Computed values

crystal  symmetry  system  functional  result
Ga₃RhZr₃  Cmcm  -  r²SCAN  volume 18.1 Å³ per atom
RaCe2EuO6  Pmc21  151Eu Mössbauer spectrum  r²SCAN  isomer shift against EuF3 (Eu) -8.9 mm/s
GaV₈  Fmmm  -  r²SCAN  plasma frequency 2.55 eV; rms Fermi velocity 1.81 ×10⁵ m/s; resistivity times mean free path 15.4 ×10⁻¹⁶ Ω m²; lowest plasma frequency 2.48 eV; highest plasma frequency 2.63 eV; resistivity times mean free path along best axis 14.4 ×10⁻¹⁶ Ω m²
Pt₂Ni₅Co₅  C2/m  -  r²SCAN  sizes of spin moments (with spin-orbit coupling, Co) 2.06 μB; sizes of spin moments (with spin-orbit coupling, Ni) 0.78 μB; sizes of spin moments (with spin-orbit coupling, Pt) 0.36 μB; net spin moment (with spin-orbit coupling) 13.89 μB per formula unit
PdVTe5  Cmcm  -  r2SCAN+rVV10  volume 26.7 Å³ per atom
Sc₂YGeC  P4/mmm  -  r²SCAN  plasma frequency 3.10 eV; rms Fermi velocity 3.87 ×10⁵ m/s; resistivity times mean free path 20.1 ×10⁻¹⁶ Ω m²; lowest plasma frequency 3.09 eV; highest plasma frequency 3.12 eV; resistivity times mean free path along best axis 19.9 ×10⁻¹⁶ Ω m²
IrMn₃Nb₂  C2/m  -  r²SCAN  states at Fermi level with spin-orbit coupling 0.90 per eV per atom; cohesive energy with spin-orbit coupling 5.07 eV/atom
Zn₃PtY₃Ge₂  P6̄2m  -  r²SCAN  plasma frequency 2.72 eV; rms Fermi velocity 3.89 ×10⁵ m/s; resistivity times mean free path 28.8 ×10⁻¹⁶ Ω m²; lowest plasma frequency 2.52 eV; highest plasma frequency 3.06 eV; resistivity times mean free path along best axis 23.4 ×10⁻¹⁶ Ω m²
SrLi₂SiTe₄  I4̄2m  -  r2SCAN+rVV10  electron density of states mass 0.33 m_e; effective density of conduction states at 300 K 4.8e+18 per cm³; distance to the next conduction band 2.25 eV; hole mass 0.50 m_e; hole density of states mass 0.51 m_e; effective density of valence states at 300 K 9.2e+18 per cm³
Bi₄La₅S  Immm  -  r2SCAN+rVV10  mean Bader basin volume (La) 24.9 Å³; mean Bader basin volume (Bi) 45.8 Å³; mean Bader basin volume (S) 33.6 Å³
IrNiAs  P4/nmm  -  r²SCAN  formation energy -0.10 eV per atom
Ba₃SbO  Pm3̄m  -  r2SCAN+rVV10  states at the Fermi level 0.51 per eV per atom